## CaAg2 in Fd-3m
r²SCAN results
interband imaginary permittivity ε″ at 0.5 eV: 150
interband imaginary permittivity ε″ at 0.75 eV: 42
interband imaginary permittivity ε″ at 1 eV: 13
interband imaginary permittivity ε″ at 1.25 eV: 6.6
interband imaginary permittivity ε″ at 1.5 eV: 5.0
interband imaginary permittivity ε″ at 2 eV: 3.2

## Ti3ON3 in I-43m
r²SCAN results
interband imaginary permittivity ε″ at 0.5 eV: 55
interband imaginary permittivity ε″ at 0.75 eV: 19
interband imaginary permittivity ε″ at 1 eV: 13
interband imaginary permittivity ε″ at 1.25 eV: 6.9
interband imaginary permittivity ε″ at 1.5 eV: 3.8
interband imaginary permittivity ε″ at 2 eV: 1.7

## Y2MgPd3Ge4 in P-4m2
r²SCAN results
interband imaginary permittivity ε″ at 3 eV: 11
interband imaginary permittivity ε″ at 5 eV: 8.0

## Zr3Ni5 in Cmcm
r²SCAN results
interband imaginary permittivity ε″ at 0.5 eV: 91
interband imaginary permittivity ε″ at 0.75 eV: 67
interband imaginary permittivity ε″ at 1 eV: 48
interband imaginary permittivity ε″ at 1.25 eV: 45
interband imaginary permittivity ε″ at 1.5 eV: 34
interband imaginary permittivity ε″ at 2 eV: 27

## TiMo5Si2 in P-4m2
r²SCAN results
interband imaginary permittivity ε″ at 3 eV: 26
interband imaginary permittivity ε″ at 5 eV: 12

## SrBiMn2O6 in I4mm
r2SCAN+U results
interband imaginary permittivity ε″ at 0.5 eV: 3.4
interband imaginary permittivity ε″ at 0.75 eV: 3.3
interband imaginary permittivity ε″ at 1 eV: 3.1
interband imaginary permittivity ε″ at 1.25 eV: 3.0
interband imaginary permittivity ε″ at 1.5 eV: 3.1
interband imaginary permittivity ε″ at 2 eV: 3.5

## CaAu2Ga5 in C2/m
r²SCAN results
interband imaginary permittivity ε″ at 0.5 eV: 62
interband imaginary permittivity ε″ at 0.75 eV: 48
interband imaginary permittivity ε″ at 1 eV: 41
interband imaginary permittivity ε″ at 1.25 eV: 43
interband imaginary permittivity ε″ at 1.5 eV: 40
interband imaginary permittivity ε″ at 2 eV: 30

## ZrTaAg in P4/nmm
r²SCAN results
interband imaginary permittivity ε″ at 0.5 eV: 42
interband imaginary permittivity ε″ at 0.75 eV: 32
interband imaginary permittivity ε″ at 1 eV: 24
interband imaginary permittivity ε″ at 1.25 eV: 23
interband imaginary permittivity ε″ at 1.5 eV: 24
interband imaginary permittivity ε″ at 2 eV: 23

## ordered Sr0.5Ca0.5Au2Sn in R-3m
r²SCAN results
interband imaginary permittivity ε″ at 3 eV: 7.2
interband imaginary permittivity ε″ at 5 eV: 6.1

## AuSb4Te7 in P-3m1
r2SCAN+rVV10 results
interband imaginary permittivity ε″ at 0.5 eV: 32
interband imaginary permittivity ε″ at 0.75 eV: 32
interband imaginary permittivity ε″ at 1 eV: 29
interband imaginary permittivity ε″ at 1.25 eV: 41
interband imaginary permittivity ε″ at 1.5 eV: 53
interband imaginary permittivity ε″ at 2 eV: 44

## BaPb3 in R-3m
r²SCAN results
interband imaginary permittivity ε″ at 3 eV: 10
interband imaginary permittivity ε″ at 5 eV: 4.7

## ordered BaPdSb0.5As0.5 in P-6m2
r2SCAN+rVV10 results
interband imaginary permittivity ε″ at 0.5 eV: 6.1
interband imaginary permittivity ε″ at 0.75 eV: 11
interband imaginary permittivity ε″ at 1 eV: 21
interband imaginary permittivity ε″ at 1.25 eV: 6.8
interband imaginary permittivity ε″ at 1.5 eV: 4.9
interband imaginary permittivity ε″ at 2 eV: 9.5